{"compound": "triclinic ZnSnF4", "space_group": "No. 2", "system": "mobile holes (h⁺)", "method": "HSE06 with spin–orbit coupling", "Seebeck coefficient at 900 K (doping 1e+18 per cm³) [μV/K]": 724, "Seebeck coefficient at 900 K (doping 1e+19 per cm³) [μV/K]": 525, "Seebeck coefficient at 900 K (doping 1e+20 per cm³) [μV/K]": 327, "Seebeck coefficient at 900 K (doping 1e+21 per cm³) [μV/K]": 134}
{"compound": "orthorhombic Al2Mo3O12 (aluminum molybdate)", "space_group": "No. 60", "system": "mobile holes (h⁺)", "method": "r2SCAN with spin–orbit coupling", "Seebeck coefficient at 900 K (doping 1e+18 per cm³) [μV/K]": 823, "Seebeck coefficient at 900 K (doping 1e+19 per cm³) [μV/K]": 625, "Seebeck coefficient at 900 K (doping 1e+20 per cm³) [μV/K]": 427, "Seebeck coefficient at 900 K (doping 1e+21 per cm³) [μV/K]": 232}
{"compound": "tetragonal AgCNH2S2", "space_group": "No. 122", "system": "mobile holes (h⁺)", "method": "HSE06 with spin–orbit coupling", "Seebeck coefficient at 900 K (doping 1e+18 per cm³) [μV/K]": 808, "Seebeck coefficient at 900 K (doping 1e+19 per cm³) [μV/K]": 610, "Seebeck coefficient at 900 K (doping 1e+20 per cm³) [μV/K]": 412, "Seebeck coefficient at 900 K (doping 1e+21 per cm³) [μV/K]": 212}
{"compound": "triclinic ZnIn2Te2S2", "space_group": "No. 1", "system": "mobile holes (h⁺)", "method": "r2SCAN with spin–orbit coupling", "Seebeck coefficient at 900 K (doping 1e+18 per cm³) [μV/K]": 639, "Seebeck coefficient at 900 K (doping 1e+19 per cm³) [μV/K]": 442, "Seebeck coefficient at 900 K (doping 1e+20 per cm³) [μV/K]": 253, "Seebeck coefficient at 900 K (doping 1e+21 per cm³) [μV/K]": 107}
{"compound": "SrCaZnP2", "space_group": "Cmc21", "system": "holes", "method": "HSE06 with spin–orbit coupling", "Seebeck coefficient at 900 K (doping 1e+18 per cm³) [μV/K]": 548, "Seebeck coefficient at 900 K (doping 1e+19 per cm³) [μV/K]": 392, "Seebeck coefficient at 900 K (doping 1e+20 per cm³) [μV/K]": 208, "Seebeck coefficient at 900 K (doping 1e+21 per cm³) [μV/K]": 83}
{"compound": "zircon-type erbium orthovanadate", "system": "mobile holes (h⁺)", "method": "r2SCAN with spin–orbit coupling", "Seebeck coefficient at 900 K (doping 1e+18 per cm³) [μV/K]": 872, "Seebeck coefficient at 900 K (doping 1e+19 per cm³) [μV/K]": 674, "Seebeck coefficient at 900 K (doping 1e+20 per cm³) [μV/K]": 476, "Seebeck coefficient at 900 K (doping 1e+21 per cm³) [μV/K]": 281}
{"compound": "RbAu(SeO4)2", "space_group": "C2/m", "system": "holes", "method": "HSE06 with spin–orbit coupling", "remark": "The holes are so heavy that they may hop rather than move in bands, which the calculation assumes", "Seebeck coefficient at 900 K (doping 1e+18 per cm³) [μV/K]": 807, "Seebeck coefficient at 900 K (doping 1e+19 per cm³) [μV/K]": 609, "Seebeck coefficient at 900 K (doping 1e+20 per cm³) [μV/K]": 410, "Seebeck coefficient at 900 K (doping 1e+21 per cm³) [μV/K]": 207}
{"compound": "monoclinic Sb(SeO3)F", "space_group": "No. 11", "system": "mobile holes (h⁺)", "method": "HSE06 with spin–orbit coupling", "Seebeck coefficient at 900 K (doping 1e+18 per cm³) [μV/K]": 795, "Seebeck coefficient at 900 K (doping 1e+19 per cm³) [μV/K]": 596, "Seebeck coefficient at 900 K (doping 1e+20 per cm³) [μV/K]": 399, "Seebeck coefficient at 900 K (doping 1e+21 per cm³) [μV/K]": 206}
{"compound": "hexagonal BaYGe4N7", "space_group": "No. 186", "system": "mobile holes (h⁺)", "method": "HSE06 with spin–orbit coupling", "Seebeck coefficient at 900 K (doping 1e+18 per cm³) [μV/K]": 796, "Seebeck coefficient at 900 K (doping 1e+19 per cm³) [μV/K]": 598, "Seebeck coefficient at 900 K (doping 1e+20 per cm³) [μV/K]": 399, "Seebeck coefficient at 900 K (doping 1e+21 per cm³) [μV/K]": 200}
{"compound": "BaMg2Hf2O7", "space_group": "I4/mmm", "system": "holes", "method": "HSE06 with spin–orbit coupling", "Seebeck coefficient at 900 K (doping 1e+18 per cm³) [μV/K]": 757, "Seebeck coefficient at 900 K (doping 1e+19 per cm³) [μV/K]": 559, "Seebeck coefficient at 900 K (doping 1e+20 per cm³) [μV/K]": 361, "Seebeck coefficient at 900 K (doping 1e+21 per cm³) [μV/K]": 166}
{"compound": "MgSiP2", "space_group": "Pna21", "system": "electrons", "method": "HSE06 with spin–orbit coupling", "Seebeck coefficient at 900 K (doping 1e+18 per cm³) [μV/K]": -733, "Seebeck coefficient at 900 K (doping 1e+19 per cm³) [μV/K]": -535, "Seebeck coefficient at 900 K (doping 1e+20 per cm³) [μV/K]": -338, "Seebeck coefficient at 900 K (doping 1e+21 per cm³) [μV/K]": -146}
{"compound": "orthorhombic Ba2La2O5", "space_group": "No. 62", "system": "mobile holes (h⁺)", "method": "HSE06 with spin–orbit coupling", "Seebeck coefficient at 900 K (doping 1e+18 per cm³) [μV/K]": 775, "Seebeck coefficient at 900 K (doping 1e+19 per cm³) [μV/K]": 576, "Seebeck coefficient at 900 K (doping 1e+20 per cm³) [μV/K]": 378, "Seebeck coefficient at 900 K (doping 1e+21 per cm³) [μV/K]": 177}
{"compound": "trigonal Ba3Te2S", "space_group": "No. 164", "system": "mobile holes (h⁺)", "method": "HSE06 with spin–orbit coupling", "Seebeck coefficient at 900 K (doping 1e+18 per cm³) [μV/K]": 618, "Seebeck coefficient at 900 K (doping 1e+19 per cm³) [μV/K]": 421, "Seebeck coefficient at 900 K (doping 1e+20 per cm³) [μV/K]": 239, "Seebeck coefficient at 900 K (doping 1e+21 per cm³) [μV/K]": 114}
{"compound": "HgAs2", "space_group": "P-3m1", "system": "holes", "method": "r2SCAN with spin–orbit coupling", "remark": "The undoped crystal's own electrons and holes change the coefficient by 10 μV/K or more up to 10¹⁸ per cm³ at 300 K, up to 10¹⁹ at 600 K and up to 10²⁰ at 900 K, and the second set's often at heavier doping and lower temperature too. Those values, of which some even have their sign reversed, hang on the gap, and on giving electrons and holes the same relaxation time. r2SCAN usually makes a gap too narrow. HSE06 gives these bands a gap of 0.26 eV", "Seebeck coefficient at 900 K (doping 1e+18 per cm³) [μV/K]": -74, "Seebeck coefficient at 900 K (doping 1e+19 per cm³) [μV/K]": -35, "Seebeck coefficient at 900 K (doping 1e+20 per cm³) [μV/K]": 148, "Seebeck coefficient at 900 K (doping 1e+21 per cm³) [μV/K]": 59}
{"compound": "orthorhombic BaTeS3", "space_group": "No. 62", "system": "mobile electrons", "method": "HSE06 with spin–orbit coupling", "Seebeck coefficient at 900 K (doping 1e+18 per cm³) [μV/K]": -712, "Seebeck coefficient at 900 K (doping 1e+19 per cm³) [μV/K]": -514, "Seebeck coefficient at 900 K (doping 1e+20 per cm³) [μV/K]": -316, "Seebeck coefficient at 900 K (doping 1e+21 per cm³) [μV/K]": -132}
{"compound": "monoclinic Li2HfO3 (lithium hafnate)", "space_group": "No. 15", "system": "mobile holes (h⁺)", "method": "r2SCAN with spin–orbit coupling", "Seebeck coefficient at 900 K (doping 1e+18 per cm³) [μV/K]": 846, "Seebeck coefficient at 900 K (doping 1e+19 per cm³) [μV/K]": 648, "Seebeck coefficient at 900 K (doping 1e+20 per cm³) [μV/K]": 451, "Seebeck coefficient at 900 K (doping 1e+21 per cm³) [μV/K]": 262}